DFT results

crystal	functional	d(ad–Ag), shortest, most stable site [angstrom]	adatom z coordinate at its ground-state site, with the clean surface's topmost atom at z = 0 [angstrom]	Bader charge at the lowest-energy site [e]	abs(m_s) of the adatom from Hirshfeld partitioning, lowest-energy adsorption site [μ_B]	ΔE_hcp-fcc [eV]
a single N adatom on Ag(111)	r2SCAN+rVV10	2.07	1.15	-0.82	0.35	0.128